Relaxed structures from a DFT study of O3 adsorbed on bare WC(0001), ending in W

They can include metastable forms and reference structures, such as a clean host or a free molecule. Learned potentials proposed many of the starting structures, and made any amorphous part.

A slab (C36O3W48), relaxed in r2SCAN+rVV10 with the first 36 atoms held:
87
Lattice="10.0706 0 0 -5.0353 8.7213 0 0 0 25" pbc="T T F"
W 0 0 5
W 5.035 0 5
W 2.518 1.454 5
W 7.553 1.454 5
W 0 2.907 5
W 5.035 2.907 5
W -2.518 4.361 5
W 2.518 4.361 5
W 0 5.814 5
W 5.035 5.814 5
W -2.518 7.268 5
W 2.518 7.268 5
C 1.679 0 6.416
C 6.714 0 6.416
C -0.839 1.454 6.416
C 4.196 1.454 6.416
C 1.679 2.907 6.416
C 6.714 2.907 6.416
C -0.839 4.361 6.416
C 4.196 4.361 6.416
C -3.357 5.814 6.416
C 1.679 5.814 6.416
C -0.839 7.268 6.416
C 4.196 7.268 6.416
W 0 0 7.833
W 5.035 0 7.833
W 2.518 1.454 7.833
W 7.553 1.454 7.833
W 0 2.907 7.833
W 5.035 2.907 7.833
W -2.518 4.361 7.833
W 2.518 4.361 7.833
W 0 5.814 7.833
W 5.035 5.814 7.833
W -2.518 7.268 7.833
W 2.518 7.268 7.833
C 1.677 -0.001 9.252
C 6.712 0 9.252
C -0.839 1.454 9.252
C 4.195 1.452 9.25
C 1.679 2.906 9.252
C 6.713 2.908 9.252
C -0.839 4.361 9.251
C 4.197 4.361 9.252
C 1.679 5.815 9.252
C 6.713 5.813 9.252
C -0.84 7.266 9.252
C 4.196 7.268 9.251
W 10.069 0 10.671
W 2.517 1.451 10.672
W 7.553 1.452 10.669
W 0.001 2.907 10.672
W 5.032 2.901 10.672
W -2.513 4.36 10.673
W 2.516 4.36 10.669
W 0 5.813 10.671
W 5.032 5.818 10.673
W -2.518 7.267 10.669
W 2.517 7.269 10.672
W -0.002 8.72 10.672
C 6.708 0.01 12.104
C 4.191 1.446 12.098
C 9.221 1.459 12.103
C 1.689 2.907 12.104
C 6.709 2.909 12.092
C -0.833 4.358 12.097
C 4.199 4.358 12.092
C 1.688 5.809 12.103
C 6.71 5.808 12.092
C -0.848 7.256 12.104
C 4.19 7.272 12.097
C -3.363 8.708 12.104
W 10.027 0.032 13.454
W 2.506 1.395 13.454
W 7.535 1.478 13.481
W 0.049 2.921 13.453
W 5.022 2.885 13.492
W -2.495 4.359 13.493
W 2.547 4.358 13.481
W 0.049 5.793 13.454
W 5.021 5.833 13.493
W -2.534 7.239 13.481
W 2.505 7.317 13.453
W -0.045 8.682 13.454
O 6.711 2.9 14.679
O 4.19 4.354 14.679
O 6.711 5.81 14.677

A slab (C36O3W48), relaxed in r2SCAN+rVV10 with the first 36 atoms held:
87
Lattice="10.0706 0 0 -5.0353 8.7213 0 0 0 25" pbc="T T F"
W 0 0 5
W 5.035 0 5
W 2.518 1.454 5
W 7.553 1.454 5
W 0 2.907 5
W 5.035 2.907 5
W -2.518 4.361 5
W 2.518 4.361 5
W 0 5.814 5
W 5.035 5.814 5
W -2.518 7.268 5
W 2.518 7.268 5
C 1.679 0 6.416
C 6.714 0 6.416
C -0.839 1.454 6.416
C 4.196 1.454 6.416
C 1.679 2.907 6.416
C 6.714 2.907 6.416
C -0.839 4.361 6.416
C 4.196 4.361 6.416
C -3.357 5.814 6.416
C 1.679 5.814 6.416
C -0.839 7.268 6.416
C 4.196 7.268 6.416
W 0 0 7.833
W 5.035 0 7.833
W 2.518 1.454 7.833
W 7.553 1.454 7.833
W 0 2.907 7.833
W 5.035 2.907 7.833
W -2.518 4.361 7.833
W 2.518 4.361 7.833
W 0 5.814 7.833
W 5.035 5.814 7.833
W -2.518 7.268 7.833
W 2.518 7.268 7.833
C 1.679 0.002 9.252
C 6.714 0 9.25
C -0.84 1.454 9.252
C 4.195 1.454 9.252
C 1.678 2.908 9.251
C 6.714 2.906 9.252
C -0.841 4.359 9.251
C 4.197 4.362 9.252
C -3.357 5.815 9.251
C 1.681 5.815 9.251
C -0.841 7.271 9.25
C 4.197 7.267 9.252
W 0 0.001 10.668
W 5.037 0.004 10.672
W 2.516 1.457 10.674
W 7.551 1.451 10.673
W 0.001 2.905 10.673
W 5.035 2.908 10.668
W 2.52 4.358 10.672
W 7.549 4.361 10.673
W 0 5.815 10.662
W 5.038 5.815 10.674
W -2.522 7.269 10.672
W 2.52 7.271 10.672
C 1.68 0.004 12.103
C 4.189 1.453 12.104
C 9.225 1.454 12.103
C 1.67 2.917 12.111
C 6.716 2.902 12.103
C -0.837 4.365 12.082
C 4.198 4.364 12.103
C -3.345 5.813 12.111
C 1.673 5.813 12.082
C -0.838 7.263 12.082
C 4.198 7.262 12.104
C 1.671 8.71 12.108
W -0.001 0 13.449
W 5.035 2.907 13.449
W 5.005 0.01 13.478
W 7.521 1.399 13.458
W 2.486 1.507 13.46
W -0.032 2.894 13.482
W 7.557 4.327 13.481
W 2.542 4.379 13.48
W 0 5.816 13.486
W 5.097 5.814 13.46
W 2.54 7.248 13.478
W -2.515 7.298 13.48
O -0.867 4.313 14.678
O 1.726 5.809 14.676
O -0.868 7.307 14.675

A slab (C36O3W48), relaxed in r2SCAN+rVV10 with the first 36 atoms held:
87
Lattice="10.0706 0 0 -5.0353 8.7213 0 0 0 25" pbc="T T F"
W 0 0 5
W 5.035 0 5
W 2.518 1.454 5
W 7.553 1.454 5
W 0 2.907 5
W 5.035 2.907 5
W -2.518 4.361 5
W 2.518 4.361 5
W 0 5.814 5
W 5.035 5.814 5
W -2.518 7.268 5
W 2.518 7.268 5
C 1.679 0 6.416
C 6.714 0 6.416
C -0.839 1.454 6.416
C 4.196 1.454 6.416
C 1.679 2.907 6.416
C 6.714 2.907 6.416
C -0.839 4.361 6.416
C 4.196 4.361 6.416
C -3.357 5.814 6.416
C 1.679 5.814 6.416
C -0.839 7.268 6.416
C 4.196 7.268 6.416
W 0 0 7.833
W 5.035 0 7.833
W 2.518 1.454 7.833
W 7.553 1.454 7.833
W 0 2.907 7.833
W 5.035 2.907 7.833
W -2.518 4.361 7.833
W 2.518 4.361 7.833
W 0 5.814 7.833
W 5.035 5.814 7.833
W -2.518 7.268 7.833
W 2.518 7.268 7.833
C 1.677 0.001 9.252
C 6.713 0 9.251
C -0.839 1.454 9.251
C 4.197 1.452 9.252
C 1.679 2.908 9.252
C 6.712 2.905 9.251
C -0.837 4.361 9.251
C 4.196 4.361 9.251
C -3.358 5.816 9.251
C 1.679 5.813 9.252
C -0.839 7.267 9.25
C 4.197 7.27 9.252
W -0.001 0.002 10.674
W 7.554 1.45 10.673
W 2.518 1.454 10.668
W 0.002 2.904 10.672
W 5.032 2.906 10.673
W -2.518 4.36 10.662
W 2.521 4.361 10.674
W 0.002 5.816 10.672
W 5.031 5.814 10.672
W -2.517 7.271 10.672
W 2.517 7.268 10.668
W -0.002 8.718 10.673
C 4.198 1.447 12.103
C 9.223 1.462 12.111
C 1.68 2.91 12.103
C 6.716 2.91 12.082
C -0.845 4.358 12.082
C 4.207 4.358 12.111
C 1.68 5.807 12.104
C 6.715 5.808 12.082
C -0.846 7.255 12.108
C 4.197 7.27 12.103
C -3.364 8.719 12.104
C 1.672 8.72 12.103
W 2.517 1.452 13.449
W 2.516 7.266 13.449
W 10.038 0.052 13.46
W 7.521 1.439 13.482
W 0.024 2.924 13.479
W 5.04 2.872 13.482
W -2.517 4.361 13.486
W 2.579 4.359 13.46
W 0.022 5.792 13.478
W 5.037 5.844 13.48
W -2.548 7.276 13.478
W -0.033 8.665 13.458
O 6.686 2.858 14.679
O -0.792 4.354 14.676
O 6.684 5.853 14.675

A slab (C36O3W48), relaxed in rev-vdW-DF2 with the first 36 atoms held:
87
Lattice="10.1008 0 0 -5.0504 8.7475 0 0 0 25.075" pbc="T T F"
W 0 0 5.015
W 5.05 0 5.015
W 2.526 1.458 5.015
W 7.576 1.458 5.015
W 0 2.916 5.015
W 5.05 2.916 5.015
W -2.526 4.374 5.015
W 2.526 4.374 5.015
W 0 5.831 5.015
W 5.05 5.831 5.015
W -2.526 7.29 5.015
W 2.526 7.29 5.015
C 1.684 0 6.435
C 6.734 0 6.435
C -0.842 1.458 6.435
C 4.209 1.458 6.435
C 1.684 2.916 6.435
C 6.734 2.916 6.435
C -0.841 4.374 6.435
C 4.209 4.374 6.435
C -3.367 5.831 6.435
C 1.684 5.831 6.435
C -0.842 7.29 6.435
C 4.209 7.29 6.435
W 0 0 7.856
W 5.05 0 7.856
W 2.526 1.458 7.856
W 7.576 1.458 7.856
W 0 2.916 7.856
W 5.05 2.916 7.856
W -2.526 4.374 7.856
W 2.526 4.374 7.856
W 0 5.831 7.856
W 5.05 5.831 7.856
W -2.526 7.29 7.856
W 2.526 7.29 7.856
C 1.684 0.002 9.28
C 6.734 0 9.278
C 4.207 1.459 9.28
C 9.258 1.458 9.28
C 1.683 2.917 9.279
C 6.734 2.915 9.28
C -0.843 4.372 9.278
C 4.21 4.376 9.28
C -3.367 5.832 9.279
C 1.686 5.832 9.278
C -0.843 7.292 9.278
C 4.21 7.289 9.28
W 0 0.001 10.7
W 5.051 0.003 10.704
W 2.524 1.462 10.707
W 7.574 1.455 10.705
W 0.001 2.913 10.705
W 5.051 2.917 10.7
W 2.527 4.372 10.704
W 7.572 4.373 10.705
W 0 5.832 10.695
W 5.053 5.833 10.707
W -2.529 7.291 10.704
W 2.527 7.293 10.704
C 1.687 0.004 12.139
C 4.201 1.456 12.14
C 9.252 1.459 12.139
C 1.674 2.929 12.148
C 6.737 2.911 12.139
C -0.84 4.378 12.12
C 4.21 4.379 12.14
C -3.352 5.83 12.148
C 1.677 5.83 12.12
C -0.84 7.284 12.12
C 4.21 7.282 12.14
C 1.675 8.733 12.145
W -0.001 0 13.488
W 5.021 0.012 13.518
W 7.543 1.403 13.498
W 2.493 1.512 13.5
W -0.032 2.901 13.521
W 5.05 2.916 13.488
W 7.578 4.339 13.521
W 2.551 4.391 13.52
W 0 5.833 13.529
W 5.113 5.832 13.5
W -2.525 7.321 13.52
W 2.549 7.271 13.518
O -0.871 4.324 14.729
O 1.735 5.827 14.726
O -0.872 7.333 14.726

A slab (C36O3W48), relaxed in vdW-DF2 with the first 36 atoms held:
87
Lattice="10.3133 0 0 -5.1566 8.9315 0 0 0 25.6025" pbc="T T F"
W 0 0 5.12
W 5.156 0 5.12
W 2.579 1.489 5.12
W 7.735 1.489 5.12
W 0 2.977 5.12
W 5.156 2.977 5.12
W -2.579 4.466 5.12
W 2.579 4.466 5.12
W 0 5.954 5.12
W 5.156 5.954 5.12
W -2.579 7.443 5.12
W 2.579 7.443 5.12
C 1.719 0 6.571
C 6.876 0 6.571
C -0.859 1.489 6.571
C 4.297 1.489 6.571
C 1.719 2.977 6.571
C 6.876 2.977 6.571
C -0.859 4.466 6.571
C 4.297 4.466 6.571
C -3.438 5.954 6.571
C 1.72 5.954 6.571
C -0.859 7.443 6.571
C 4.297 7.443 6.571
W 0 0 8.022
W 5.156 0 8.022
W 2.579 1.489 8.022
W 7.735 1.489 8.022
W 0 2.977 8.022
W 5.156 2.977 8.022
W -2.579 4.466 8.022
W 2.579 4.466 8.022
W 0 5.954 8.022
W 5.156 5.954 8.022
W -2.579 7.443 8.022
W 2.579 7.443 8.022
C 1.72 0.002 9.473
C 6.875 0 9.471
C -0.861 1.489 9.472
C 4.296 1.489 9.472
C 1.719 2.978 9.471
C 6.876 2.977 9.472
C -0.861 4.464 9.471
C 4.298 4.468 9.473
C -3.438 5.955 9.471
C 1.721 5.955 9.471
C -0.861 7.445 9.471
C 4.298 7.442 9.472
W 0 0.001 10.918
W 5.159 0.003 10.924
W 2.578 1.49 10.926
W 7.734 1.488 10.925
W 0.002 2.975 10.925
W 5.157 2.978 10.918
W 2.58 4.463 10.925
W 7.731 4.466 10.925
W 0 5.955 10.916
W 5.157 5.955 10.926
W -2.582 7.443 10.925
W 2.579 7.447 10.924
C 1.721 0.001 12.386
C 4.292 1.486 12.387
C 9.45 1.49 12.386
C 1.711 2.987 12.397
C 6.878 2.975 12.386
C -0.856 4.472 12.369
C 4.296 4.468 12.386
C -3.426 5.953 12.397
C 1.71 5.953 12.369
C -0.857 7.435 12.369
C 4.296 7.438 12.387
C 1.712 8.92 12.394
W 5.125 0.019 13.795
W 10.312 0 13.762
W 7.699 1.427 13.772
W 2.542 1.549 13.775
W -0.034 2.955 13.799
W 5.156 2.977 13.762
W 7.731 4.426 13.799
W 2.612 4.48 13.797
W 0 5.955 13.806
W 5.226 5.954 13.775
W 2.61 7.426 13.795
W -2.583 7.48 13.797
O -0.897 4.401 15.026
O 1.787 5.95 15.023
O -0.898 7.5 15.023
